Im-3m Nb(110) on Pnma YScO3(001); r²SCAN+rVV10; shortest film–substrate distance: 2.25 Å; interface dipole potential: 2.54 eV
P-6m2 NbN (10-10) on top of I-4 InPS4 (100); r²SCAN+rVV10; shortest film–substrate distance: 3.07 Å; interface dipole potential: 0.276 eV
Fm-3m Ag(100) on R-3m CaCN2(01-12); r²SCAN+rVV10; shortest film–substrate distance: 2.43 Å; interface dipole potential: 1.12 eV
Fm-3m Au(100) on R-3 Y6WO12(11-20), fit 2; r²SCAN+rVV10; shortest film–substrate distance: 2.16 Å; interface dipole potential: 1.94 eV